According to PET-OMat-S (machine-learned potential), Sn2In3Ni4Sb [#156] has a C44 of 46.91 GPa, a ν_H of 0.350, a longitudinal wave speed c_L in a polycrystal of 3.897 km/s, an aggregate shear-wave velocity V_S of 1.874 km/s and a Debye temperature from elastic constants of 234.4 K.
According to MACE-MPA-0 (machine-learned potential), MnCa2S3 [#164] (keeping the Ca2MgS3 lattice) has a C44 of 37.55 GPa, a ν_H of 0.267, a longitudinal wave speed c_L in a polycrystal of 6.123 km/s, an aggregate shear-wave velocity V_S of 3.454 km/s and a Debye temperature from elastic constants of 411.7 K.
At the PET-OMat-S (machine-learned potential) level, HgCdMg2Te4 [#82] shows a C44 of 16.99 GPa, a ν_H of 0.350, a longitudinal wave speed c_L in a polycrystal of 3.173 km/s, an aggregate shear-wave velocity V_S of 1.522 km/s and a Debye temperature from elastic constants of 155.0 K.
At the PET-MAD-S 1.6 (machine-learned potential) level, K4Na2AsBi [#187] shows a C44 of 9.23 GPa, a ν_H of 0.214, a longitudinal wave speed c_L in a polycrystal of 3.117 km/s, an aggregate shear-wave velocity V_S of 1.879 km/s and a Debye temperature from elastic constants of 187.5 K.
According to PET-OMat-S (machine-learned potential), FePt2Cd [P4/mmm] has a C44 of 65.11 GPa, a ν_H of 0.338, a longitudinal wave speed c_L in a polycrystal of 3.948 km/s, an aggregate shear-wave velocity V_S of 1.951 km/s and a Debye temperature from elastic constants of 259.8 K.
At the PET-OMat-S (machine-learned potential) level, Re7Nb6 [#166] shows a C44 of 59.15 GPa, a ν_H of 0.371, a longitudinal wave speed c_L in a polycrystal of 4.978 km/s, an aggregate shear-wave velocity V_S of 2.252 km/s and a Debye temperature from elastic constants of 294.1 K.
At the r²SCAN level, Ti [#227] shows a C44 of 36.52 GPa, a largest local spin magnetic moment μ_spin of 0.975 μB, a ν_H of 0.334, a longitudinal wave speed c_L in a polycrystal of 5.836 km/s, an aggregate shear-wave velocity V_S of 2.914 km/s and a Debye temperature from elastic constants of 370.4 K. In experiments on Ti (P63/mmc), the Poisson's ratio is 0.34 (>99% purity) and the longitudinal speed of sound is 6070 m/s (298 K). In experiments on Ti (hcp, P63/mmc), the transverse speed of sound is 3.039 km/s (polycrystal, textured rolled and annealed plate). In experiments on Ti (α, P63/mmc), the Debye temperature is 420 K (calorimetric).
According to SevenNet-0 (machine-learned potential), SnRh6Mo [#123] has a C44 of 70.86 GPa, a ν_H of 0.385, a longitudinal wave speed c_L in a polycrystal of 5.267 km/s, an aggregate shear-wave velocity V_S of 2.280 km/s and a Debye temperature from elastic constants of 310.1 K.
According to PET-OMAD-S (machine-learned potential), Pt3AgMgSi [#160] has a C44 of 55.23 GPa, a ν_H of 0.321, a longitudinal wave speed c_L in a polycrystal of 4.488 km/s, an aggregate shear-wave velocity V_S of 2.307 km/s and a Debye temperature from elastic constants of 306.7 K.
At the SevenNet-l3i5 (machine-learned potential) level, EuIr2Sb2 [I4/mmm] shows a C44 of 14.91 GPa, a ν_H of 0.411, a longitudinal wave speed c_L in a polycrystal of 2.884 km/s, an aggregate shear-wave velocity V_S of 1.122 km/s and a Debye temperature from elastic constants of 133.3 K.
At the MACE-MPA-0+D3(BJ) (machine-learned potential) level, TeBiCl [#156] shows a C44 of 10.03 GPa and a ν_H of 0.288.
At the PET-OMat-S (machine-learned potential) level, Ni2FeTi [#139] shows a C44 of 102.4 GPa, a ν_H of 0.306, a longitudinal wave speed c_L in a polycrystal of 5.753 km/s, an aggregate shear-wave velocity V_S of 3.044 km/s and a Debye temperature from elastic constants of 441.8 K.
At the PET-OMat-S (machine-learned potential) level, Hf3Y4 [#139] shows a C44 of 30.14 GPa, a ν_H of 0.312, a longitudinal wave speed c_L in a polycrystal of 3.244 km/s, an aggregate shear-wave velocity V_S of 1.695 km/s and a Debye temperature from elastic constants of 187.0 K.
According to PET-OMat-S (machine-learned potential), NiMn3 [#139] has a C44 of 133.1 GPa, a ν_H of 0.228, a longitudinal wave speed c_L in a polycrystal of 5.453 km/s, an aggregate shear-wave velocity V_S of 3.236 km/s and a Debye temperature from elastic constants of 475.0 K.
At the PET-OMat-S (machine-learned potential) level, Al2NiCo2 [#160] shows a C44 of 64.36 GPa, a ν_H of 0.321, a longitudinal wave speed c_L in a polycrystal of 6.110 km/s, an aggregate shear-wave velocity V_S of 3.136 km/s and a Debye temperature from elastic constants of 459.8 K.
According to SevenNet-l3i5 (machine-learned potential), Ti2Sr2O5 [#123] has a C44 of 52.18 GPa, a ν_H of 0.266, a longitudinal wave speed c_L in a polycrystal of 6.471 km/s, an aggregate shear-wave velocity V_S of 3.655 km/s and a Debye temperature from elastic constants of 509.3 K.
According to PET-MAD-S 1.6 (machine-learned potential), Cd2Ba2AsSbF2 [#99] (keeping the Ba2Zn2AsSbF2 lattice) has a C44 of 39.85 GPa, a ν_H of 0.292, a longitudinal wave speed c_L in a polycrystal of 3.971 km/s, an aggregate shear-wave velocity V_S of 2.153 km/s and a Debye temperature from elastic constants of 252.3 K.
At the SevenNet-l3i5 (machine-learned potential) level, Hf3Mn2Ag [P4/mmm] shows a C44 of 3.33 GPa, a ν_H of 0.451, a longitudinal wave speed c_L in a polycrystal of 3.745 km/s, an aggregate shear-wave velocity V_S of 1.118 km/s and a Debye temperature from elastic constants of 146.8 K.
At the GGA-PBEsol level, Rh3IrTi4As4 [#215] (keeping the Hf4IrRh3As4 lattice) shows a C44 of 64.78 GPa, a ν_H of 0.298, a longitudinal wave speed c_L in a polycrystal of 4.889 km/s, an aggregate shear-wave velocity V_S of 2.622 km/s and a Debye temperature from elastic constants of 331.6 K.
At the PET-MAD-S 1.6 (machine-learned potential) level, Pb3BaLiB3N6 [#166] shows a C44 of 28.01 GPa, a ν_H of 0.336, a longitudinal wave speed c_L in a polycrystal of 4.111 km/s, an aggregate shear-wave velocity V_S of 2.046 km/s and a Debye temperature from elastic constants of 275.6 K.
At the GGA-PBEsol level, TaRuNi4 [F-43m] shows a C44 of 133.9 GPa, a largest local spin magnetic moment μ_spin of 0.311 μB, a ν_H of 0.292, a longitudinal wave speed c_L in a polycrystal of 6.029 km/s, an aggregate shear-wave velocity V_S of 3.269 km/s and a Debye temperature from elastic constants of 476.9 K.
At the SevenNet-0 (machine-learned potential) level, AuZnAg8La10 [#139] shows a C44 of 10.36 GPa, a ν_H of 0.414, a longitudinal wave speed c_L in a polycrystal of 2.913 km/s, an aggregate shear-wave velocity V_S of 1.118 km/s and a Debye temperature from elastic constants of 124.4 K.
According to MACE-MPA-0 (machine-learned potential), AlB2 [#191] has a C44 of 29.89 GPa, a ν_H of 0.369, a longitudinal wave speed c_L in a polycrystal of 10.30 km/s, an aggregate shear-wave velocity V_S of 4.696 km/s and a Debye temperature from elastic constants of 775.3 K.
At the PET-OMat-S (machine-learned potential) level, Sn6Cu3Ag2Ni [#156] shows a C44 of 31.24 GPa, a ν_H of 0.354, a longitudinal wave speed c_L in a polycrystal of 3.465 km/s, an aggregate shear-wave velocity V_S of 1.645 km/s and a Debye temperature from elastic constants of 201.2 K.
According to SevenNet-l3i5 (machine-learned potential), AuSrO2 [#123] has a C44 of 21.65 GPa, a ν_H of 0.317, a longitudinal wave speed c_L in a polycrystal of 4.382 km/s, an aggregate shear-wave velocity V_S of 2.270 km/s and a Debye temperature from elastic constants of 301.2 K.
At the SevenNet-0+D3(BJ) (machine-learned potential) level, ZrP2O6H2 [P-3m1] shows a C44 of 23.48 GPa and a ν_H of 0.216.
At the PET-OMat-S (machine-learned potential) level, Ni3CoY2Si4 [#115] shows a C44 of 89.50 GPa, a ν_H of 0.297, a longitudinal wave speed c_L in a polycrystal of 6.150 km/s, an aggregate shear-wave velocity V_S of 3.302 km/s and a Debye temperature from elastic constants of 447.5 K.
According to PET-OMat-S (machine-learned potential), MnPdCoFe3 [#156] has a C44 of 51.42 GPa, a ν_H of 0.318, a longitudinal wave speed c_L in a polycrystal of 4.814 km/s, an aggregate shear-wave velocity V_S of 2.487 km/s and a Debye temperature from elastic constants of 356.9 K.
At the PET-OMat-S (machine-learned potential) level, CrTa2Si2C5 [#156] shows a C44 of 36.65 GPa, a ν_H of 0.336, a longitudinal wave speed c_L in a polycrystal of 6.212 km/s, an aggregate shear-wave velocity V_S of 3.084 km/s and a Debye temperature from elastic constants of 447.7 K.
At the r²SCAN level, AlIn5As4Sb2 [#156] shows a C44 of 23.72 GPa, a ν_H of 0.287, an empirical Vickers hardness estimate of 4.021 GPa, a longitudinal wave speed c_L in a polycrystal of 4.086 km/s, an aggregate shear-wave velocity V_S of 2.234 km/s and a Debye temperature from elastic constants of 239.6 K.
According to SevenNet-l3i5 (machine-learned potential), Ru2Mn2Ti2ZrHf [#115] has a C44 of 14.65 GPa, a ν_H of 0.433, a longitudinal wave speed c_L in a polycrystal of 4.962 km/s, an aggregate shear-wave velocity V_S of 1.704 km/s and a Debye temperature from elastic constants of 231.3 K.
At the MACE-MPA-0 (machine-learned potential) level, W2HfC2 [#166] shows a C44 of 147.3 GPa, a ν_H of 0.307, a longitudinal wave speed c_L in a polycrystal of 5.858 km/s, an aggregate shear-wave velocity V_S of 3.092 km/s and a Debye temperature from elastic constants of 444.6 K.